Simulation summary

Fe3S4 in P63/m / HSE12 / theoretical band-gap energy 0.00 eV
ordered MoS₀.₅Se₀.₅Te in Cm, nanosheet, number of layers: 1 / DFT-r2SCAN / theoretical band-gap energy 1.45 eV